DFT results

cubic GaN(100) deposited on rock-salt MgO(100)
functional: r2SCAN+rVV10
ideal work of separation: 1.13 J/m²
minimum interfacial distance: 1.94 angstrom
interfacial dipole: 1.13 eV

cubic Si(100)/tetragonal MnO2(100) junction
functional: r2SCAN+rVV10 with HSE06 band edges
VBO (Si relative to MnO2): 1.50 eV
CBO (Si relative to MnO2): 0.844 eV

HfO2(210) (polar orthorhombic hafnia structure) with a Cd(0001) overlayer
functional: r2SCAN+rVV10
remark: this method failed a lab check: a work of adhesion's change between two substrates
ideal work of separation: 0.750 J/m²
work of adhesion Wad (at most 2γ_metal): 0.747 J/m²
angle of contact: 51.3 deg

fcc Pt(110)/cubic InSb(110) stack
functional: r2SCAN+rVV10 with HSE06 band edges
remark: this method failed a lab check: a barrier's change between two metals on one substrate
Schottky barrier to the valence band: 0.240 eV

Zr2MoPd (space group #123)
functional: r²SCAN
volume per atom: 18.5 Å³ per atom

ScOBr on SnS2
functional: r2SCAN+rVV10 with HSE06 band edges
remark: this method failed a lab check: barrier for holes
VBO (SnS2 relative to ScOBr): 0.725 eV

monoclinic Ta2Te3(20-1) deposited on tetragonal K2PdCl4(100)
functional: r2SCAN+rVV10
minimum interfacial distance: 3.47 angstrom
interfacial dipole: 0.769 eV

cubic perovskite barium plutonate
functional: r²SCAN
maximum on-site magnetic moment: 3.60 μB
spontaneous magnetization: 0.00 T
E(lowest non-FM order) − E(FM): -39 meV per magnetic atom

P63/mmc CaIn2P2(0001) on I4122 CdAs2(100)
functional: r2SCAN+rVV10
ideal work of separation: 1.31 J/m²
minimum interfacial distance: 2.61 angstrom
interfacial dipole: 0.161 eV

hexagonal Mg(0001)/cubic CdS(111)A stack
functional: r2SCAN+rVV10 with HSE06 band edges
remark: this method failed a lab check: a barrier's change between two metals on one substrate
Schottky barrier to the conduction band: 0.234 eV
Schottky barrier to the valence band: 1.88 eV

Ia-3 Gd2O3(110) on Pna21 LiB3O5(100)
functional: r2SCAN+rVV10
ideal work of separation: 1.91 J/m²
minimum interfacial distance: 1.41 angstrom
interfacial dipole: -1.68 eV

orthorhombic NiSi(011) deposited on orthorhombic KAs(001)
functional: r2SCAN+rVV10
minimum interfacial distance: 2.42 angstrom
interfacial dipole: 3.60 eV

InAs0.6875P0.3125/GaAs0.125P0.125Sb0.75, strained to InP (110)
functional: HSE06 + spin-orbit coupling
CBO (GaAs0.125P0.125Sb0.75 relative to InAs0.6875P0.3125): 0.664 eV
VBO (InAs0.6875P0.3125 relative to GaAs0.125P0.125Sb0.75): -0.587 eV
calculated Eg(InAs0.6875P0.3125): 0.660 eV
calculated Eg(GaAs0.125P0.125Sb0.75): 0.737 eV

In0.1875Al0.0625Ga0.75As/GaAs0.75Sb0.25, strained to GaAs (001)
functional: HSE06 + spin-orbit coupling
CBO (GaAs0.75Sb0.25 relative to In0.1875Al0.0625Ga0.75As): 0.155 eV
VBO (In0.1875Al0.0625Ga0.75As relative to GaAs0.75Sb0.25): -0.335 eV
calculated Eg(In0.1875Al0.0625Ga0.75As): 1.12 eV
calculated Eg(GaAs0.75Sb0.25): 0.941 eV

Fm-3m Au(100) on Pm-3m Na3OCl(100), fit 2
functional: r2SCAN+rVV10
minimum interfacial distance: 2.25 angstrom
interfacial dipole: 1.78 eV

tetragonal WB(001) deposited on rhombohedral NiBr2(0001)
functional: r2SCAN+rVV10
remark: this method failed a lab check: work of separation
ideal work of separation: 0.544 J/m²